Simulation summary

* MnFe7 in I4/mmm, +1.8% shear strain between [100] and [001]: PBEsol mean nearest-neighbour (NN) spacing 2.386 Å, minimum distance from Fe to its nearest neighbors 2.383 Å, d_max from Fe to its first coordination shell 2.443 Å